Simulation summary

Formula	Space group	Theory	Remark	Energy relative to the composition-weighted average of InBr and InCl in their Cmcm forms [meV/atom]
ordered InBr0.25Cl0.75	Cm, monoclinic	DFT-LDA	doubtful: it includes the strain energy of another functional's geometry	8.188